LaRhHg$_2$ [Cmcm] was studied in r²SCAN, where its volume equals 22.8 Å³/atom.

Within r²SCAN+U, Mn$_{13}$Fe$_{11}$O$_{32}$ [P$\bar{1}$] is found to have an energy of formation of -1.89 eV/atom.

CuBeGaSe$_3$ [C222$_1$] was studied in HSE06, where its calculated band gap equals 2.15 eV.

Within r²SCAN, Y$_{31}$MoAg$_{32}$ [Im$\bar{3}$m] is found to have a net moment of 0.04 μB/atom.

Cu$_8$Ga$_7$MoO$_{16}$ [P1] was studied in r²SCANh (remark: the magnetic order is undecided), where its net moment equals 0.09 μB/atom.

Within r²SCAN+rVV10, the LaZrRh (001) surface [P4/nmm] is found to have a work function of 2.63 eV.

Within r²SCAN, Zr$_{31}$GeN$_{32}$ [Pm$\bar{3}$m] is found to have a shear modulus of 157 GPa and a Young's modulus of 390 GPa.

Hf$_2$MoO$_6$ [P2$_1$/c] was studied in r²SCAN+rVV10, where its net moment equals 0.00 μB/atom.